[r2SCAN+U] Ti3SiO8 (P2_1/m): volume = 10.5 Å³ per atom
[r2SCAN+U] Sr2NiO4 (I4/mmm): net magnetic moment = 0.00 μB per atom
[r2SCAN+DMFT at 600 K with a fixed double counting, paramagnetic] Ni13Pt2 (P-1): paramagnet's gap by DMFT = 0.0 eV, largest instantaneous local moment along one axis by DMFT = 1.03 μB, paramagnet's largest lasting local moment along one axis by DMFT = 0.34 μB
[r2SCAN meta-GGA] Ga5NiSr2Si (Pmmn): density = 5.64 g/cm³, energy above competing phases = 40 meV/atom, cohesive energy = 3.51 eV/atom, states at Fermi level = 0.34 per eV per atom
[r2SCAN+rVV10] Mg2BiSe3F (P2_1/c): density = 5.52 g/cm³, energy above competing phases = 60 meV/atom, cohesive energy = 3.73 eV/atom
[G₀W₀@r2SCAN, before the exciton] Nb2HgSrO7 (Imma): calculated band gap by G0W0, before the exciton = 3.74 eV
[r2SCAN meta-GGA] InTiSrSi2 (P2_1/m): volume = 21.6 Å³ per atom
[r2SCAN meta-GGA] WZn2O5 (C2): volume = 11.3 Å³ per atom